## Ta3Sn (Pm-3n, no. 223)
linear response in r2SCAN results
λ: 2.07